Crystal; Space group; Theory; V/N [Å³/atom]
Ni7GaGe2; I4/mmm; DFT-r2SCAN; 12